Q: What does rev-vdW-DF2 give for the band of the symmetric N-H stretch of weakly hydrogen-bonded NH2 bonded to Si (2 modes per cell) at the reacting site after the step N-H* + HfCl4 → N-HfCl3* + HCl on low-cristobalite SiO2(101) (NH2 coverage: 4.9 nm⁻²) (1.6 nm² cell) (remark: such values missed their lab check in r2SCAN+rVV10; one of several forms of this termination; the product may have lower forms)?
A: The ω_harm (intensity-weighted mean) is 3354 1/cm.